We ran SevenNet-l3i5 (machine-learned potential) on BCo5Si2 [I4/mcm] (remark: doubtful: the cell is unstable against strain in DFT) and found that its modulus of rigidity (Hill average) is 84.60 GPa, its Young's modulus (Voigt–Reuss–Hill average) is 225.9 GPa, its elastic tensor component C11 is 372.6 GPa, its elastic tensor component C12 is 159.4 GPa, its elastic tensor component C13 is 149.9 GPa and its elastic tensor component C33 is 388.7 GPa.
When BaBi2CaHg [Cmc21] is calculated with DFT-PBEsol, the modulus of rigidity (Hill average) is 17.77 GPa, the Young's modulus (Voigt–Reuss–Hill average) is 45.17 GPa, the ν_VRH is 0.271, the v_L (polycrystal) is 2.671 km s⁻¹, the isotropic aggregate V_S is 1.497 km s⁻¹ and the elastic-constant Debye temperature T_D is 154.1 K.
We ran MACE-MPA-0 (machine-learned potential) on C4Hf2NbV [C2/m] and found that its modulus of rigidity (Hill average) is 184.7 GPa, its Young's modulus (Voigt–Reuss–Hill average) is 454.9 GPa, its ν_VRH is 0.232, its v_L (polycrystal) is 7.251 km s⁻¹, its isotropic aggregate V_S is 4.286 km s⁻¹ and its elastic-constant Debye temperature T_D is 629.3 K.
When In2MnZr6 [P-62m] is calculated with PET-OMat-S (machine-learned potential), the modulus of rigidity (Hill average) is 41.22 GPa, the Young's modulus (Voigt–Reuss–Hill average) is 107.5 GPa, the elastic tensor component C11 is 144.0 GPa, the elastic tensor component C12 is 68.01 GPa, the elastic tensor component C13 is 67.64 GPa and the elastic tensor component C33 is 130.7 GPa.
We ran PET-OMat-S (machine-learned potential) on Ge4S2SeTe [R3m] and found that its modulus of rigidity (Hill average) is 18.95 GPa, its Young's modulus (Voigt–Reuss–Hill average) is 47.99 GPa, its elastic tensor component C11 is 78.52 GPa, its elastic tensor component C12 is 24.88 GPa, its elastic tensor component C13 is 25.48 GPa and its elastic tensor component C33 is 31.83 GPa.
We ran Stillinger-Weber (force field) on Cd6S5Te [C2] and found that its modulus of rigidity (Hill average) is 36.29 GPa, its Young's modulus (Voigt–Reuss–Hill average) is 89.96 GPa, its ν_VRH is 0.239, its v_L (polycrystal) is 4.566 km s⁻¹, its isotropic aggregate V_S is 2.673 km s⁻¹ and its elastic-constant Debye temperature T_D is 297.0 K.
We ran rev-vdW-DF2 on Hf3ZrSe5Te3 [Cm] and found that its modulus of rigidity (Hill average) is 20.42 GPa, its Young's modulus (Voigt–Reuss–Hill average) is 49.80 GPa and its ν_VRH is 0.220.
When Mg2SiO4 [P-3m1] is calculated with rigid-ion Morse (force field), the modulus of rigidity (Hill average) is 56.33 GPa, the Young's modulus (Voigt–Reuss–Hill average) is 145.1 GPa, the elastic tensor component C11 is 154.7 GPa, the elastic tensor component C12 is 80.61 GPa, the elastic tensor component C13 is 68.16 GPa and the elastic tensor component C33 is 324.7 GPa. Experiment gives Mg2SiO4 (orthorhombic, Pnma) a Young's modulus of 201 GPa (polycrystal, 293 K, isotropic average from single-crystal data). Experiment gives Mg2SiO4 (α (olivine), Pnma) a shear modulus of 82 GPa.
When AsSSb3Sc5 [Imm2] is calculated with MACE-MPA-0 (machine-learned potential), the modulus of rigidity (Hill average) is 41.91 GPa, the Young's modulus (Voigt–Reuss–Hill average) is 104.3 GPa, the highest Gamma-point phonon wavenumber of the calculated cell is 235.9 cm⁻¹, the energy relative to the composition-weighted average of Sc5As4S and Sc5Sb4S in their Immm forms is 25.45 meV/atom, the ν_VRH is 0.244 and the v_L (polycrystal) is 4.974 km s⁻¹.
When In5Ga3Te2Se6 [Cm] is calculated with rVV10, the modulus of rigidity (Hill average) is 13.51 GPa, the Young's modulus (Voigt–Reuss–Hill average) is 34.72 GPa and the ν_VRH is 0.285.
When BiInTe2 [Cm] is calculated with DFT-r2SCAN, the modulus of rigidity (Hill average) is 10.90 GPa, the Young's modulus (Voigt–Reuss–Hill average) is 27.79 GPa, the ν_VRH is 0.274, the v_L (polycrystal) is 2.277 km s⁻¹, the isotropic aggregate V_S is 1.270 km s⁻¹ and the elastic-constant Debye temperature T_D is 128.0 K.
When AgBiNi6 [P4/mmm] is calculated with PET-OMat-S (machine-learned potential), the modulus of rigidity (Hill average) is 51.48 GPa, the Young's modulus (Voigt–Reuss–Hill average) is 138.9 GPa, the elastic tensor component C11 is 240.1 GPa, the elastic tensor component C12 is 92.45 GPa, the elastic tensor component C13 is 128.4 GPa and the elastic tensor component C33 is 202.5 GPa.